First-principles data

With r2SCAN+rVV10, we obtain for rock salt AlN with Be on 6.25% of the cation sites and compensating vacancies on 2.08% of the N sites (stress-free, one quasi-random Al45Be3N47 cell) a volume per cation of 16.35 Å³.

Calculations on polar orthorhombic (Pca21) ZrO2 (clamped to the polar phase's (001) plane at -1% biaxial strain, in its own lowest orientation) with r2SCAN+rVV10 yield a volume per cation of 33.44 Å³ and an average in-plane normal stress, (σ1 + σ2)/2, tension positive of -4.8 GPa.

With r2SCAN+rVV10, we obtain for t-phase Hf0.5Zr0.5O2 (P42/nmc) doped with 6.25% Ta (cation-site basis) and 3.12% N (anion-site basis) (zero stress, one Hf15Zr15Ta2O62N2 special quasirandom structure (SQS)) a volume per cation of 33.40 Å³.

With r2SCAN+rVV10, we obtain for polar orthorhombic (Pca21) HfO2 with Mg on 3.12% of the cation sites and compensating vacancies on 1.56% of the O sites ((111) film at +1% biaxial strain, one quasi-random Hf31MgO63 cell, lowest unconstrained path found for polarization reversal in 32 formula units) a VTS per cation of 33.29 Å³ and a calculated Eg (at the transition state) of 4.3 eV.

Calculations on magnesium-doped ZrO2 in the polar Pca2_1 phase, Mg on 9.38% of cation sites with compensating V_O on 4.69% of O sites (zero stress, single Zr29Mg3O61 SQS, homogeneous polarization switching via the tetragonal phase) with r2SCAN+rVV10 (remark: a more distorted form of the stress-free polar phase is lower) yield a VTS per cation of 33.60 Å³ and a calculated Eg (at the transition state) of 4.0 eV.

Calculations on wurtzite GaN with Ca on 8.33% of the cation sites and Hf on 8.33% of the cation sites ((0001) film at -2% biaxial strain, one quasi-random Ga40Ca4Hf4N48 cell) with r2SCAN+rVV10 yield a volume per cation of 23.46 Å³, a c/a of 1.658, an average internal parameter u of 0.3752 and an average in-plane normal stress, (σ1 + σ2)/2, tension positive of -7.5 GPa.

With r2SCAN+rVV10, we obtain for wurtzite AlN with 6.25% Zn and 2.08% W on the cation sublattice (0 GPa, one Al44Zn3WN48 quasirandom supercell, spatially uniform +P to −P switching through P6_3/mmc) a VTS per cation of 19.87 Å³, a c/a ratio at the transition state of 1.297 and a calculated Eg (at the transition state) of 1.3 eV.

Calculations on wurtzite Al0.75Sc0.25N with B on 4.17% of the cation sites (stress-free, one quasi-random Al34Sc12B2N48 cell) with r2SCAN+rVV10 yield a volume per cation of 22.00 Å³, a c/a of 1.550 and an average internal parameter u of 0.3916.

With r2SCAN+rVV10, we obtain for wurtzite AlN with In on 25% of the cation sites, with the dopants filling whole columns along c (stress-free, Al36In12N48 cell) a volume per cation of 22.98 Å³, a c/a of 1.606 and an average internal parameter u of 0.3811.

Calculations on rocksalt-structured AlN with substitutional Dy at a cation fraction of 8.33% (zero stress, one Al44Dy4N48 special quasirandom structure (SQS)) with r2SCAN+rVV10 yield a volume per cation of 17.70 Å³.

With r2SCAN+rVV10, we obtain for zinc blende AlN with La on 25% of the cation sites (stress-free, one quasi-random Al36La12N48 cell) a volume per cation of 25.15 Å³.

With r2SCAN+rVV10, we obtain for Sc,Ta co-doped antipolar orthorhombic Pbca ZrO2 with 6.25% Sc and 6.25% Ta on the cation sites (zero stress, one Zr28Sc2Ta2O64 special quasirandom structure (SQS)) a volume per cation of 33.35 Å³.

Calculations on strontium-doped HfO2 in the polar Pca2_1 phase, Sr on 3.12% of cation sites with compensating V_O on 1.56% of O sites (film orientation (001), biaxial strain +1%, one Hf31SrO63 SQS, switching path: uniform, via tetragonal) with r2SCAN+rVV10 (remark: the tetragonal structure is no minimum here, so the path may pass by others) yield a VTS per cation of 33.86 Å³ and a calculated Eg (at the transition state) of 4.4 eV.

With r2SCAN+rVV10, we obtain for rocksalt-structured Al0.75Sc0.25N with substitutional La at a cation fraction of 2.08% (zero stress, one Al35Sc12LaN48 special quasirandom structure (SQS)) a volume per cation of 18.64 Å³.

With r2SCAN+rVV10, we obtain for cation-codoped polar orthorhombic HfO2 containing Sc (3.12% of cation sites) and Ta (3.12% of cation sites) (zero stress, single Hf30ScTaO64 SQS, homogeneous polarization switching via the tetragonal phase) a VTS per cation of 33.14 Å³ and a calculated Eg (at the transition state) of 4.5 eV.

With r2SCAN+rVV10, we obtain for polar orthorhombic (Pca21) HfO2 with Ti on 6.25% of the cation sites ((111) film at +2% biaxial strain, one quasi-random Hf30Ti2O64 cell, lowest unconstrained path found for polarization reversal in 32 formula units) a VTS per cation of 33.29 Å³ and a calculated Eg (at the transition state) of 3.3 eV.

Calculations on wurtzite AlN with 16.7% Ca and 16.7% Ti on the cation sublattice ((0001) epitaxial film, +3% biaxial strain, alloy modeled by one Al32Ca8Ti8N48 SQS) with r2SCAN+rVV10 yield a volume per cation of 23.99 Å³, a c/a of 1.477, an average internal parameter u of 0.4004 and an average in-plane normal stress, (σ1 + σ2)/2, tension positive of 8.5 GPa.

With r2SCAN+rVV10, we obtain for Sc/F co-substituted polar orthorhombic ZrO2, Sc at 12.5% of the cation sublattice and F at 6.25% of the anion sublattice (stress-free, one SQS (Zr28Sc4O60F4), homogeneous switching, polar layers become spacers and spacers become polar) a VTS per cation of 34.13 Å³ and a calculated Eg (at the transition state) of 4.5 eV.

Calculations on polar o-phase (Pca21) HfO2 containing uncompensated O vacancies at a site concentration of 3.12% ((111) film at -2% biaxial strain, Hf32O62 cell, lowest unconstrained path found for polarization reversal in 32 formula units) with r2SCAN+rVV10 yield a VTS per cation of 32.38 Å³ and a calculated Eg (at the transition state) of 1.7 eV.

Calculations on layered hexagonal phase of GaN with a lanthanum cation fraction of 8.33%, constrained to stay flat (epitaxially strained to the (0001) plane of the wurtzite phase at 0% biaxial strain, single Ga44La4N48 SQS) with r2SCAN+rVV10 yield a volume per cation of 24.39 Å³, a c/a of 1.643 and an average in-plane normal stress, (σ1 + σ2)/2, tension positive of -11.5 GPa.

Calculations on rocksalt-structured AlN with substitutional Y at a cation fraction of 41.7% (zero stress, one Al28Y20N48 special quasirandom structure (SQS)) with r2SCAN+rVV10 yield a volume per cation of 23.35 Å³.

With r2SCAN+rVV10, we obtain for tetragonal ZrO2 (P42/nmc) with cation sites 3.12% occupied by Sn and O sites 3.12% vacant, uncompensated (zero stress, one Zr31SnO62 special quasirandom structure (SQS)) a volume per cation of 33.63 Å³.

With r2SCAN+rVV10, we obtain for Pca21-phase HfO2 in which Zr fills adjacent cation planes normal to a in turn, on 50% of the cation sites (zero stress, Hf16Zr16O64 supercell, homogeneous polarization switching via the tetragonal phase) a VTS per cation of 33.54 Å³ and a calculated Eg (at the transition state) of 4.8 eV.

Calculations on rock salt Al0.67Sc0.33N with Ti on 4.17% of the cation sites and C on 4.17% of the anion sites (stress-free, one quasi-random Al30Sc16Ti2C2N46 cell) with r2SCAN+rVV10 yield a volume per cation of 18.91 Å³.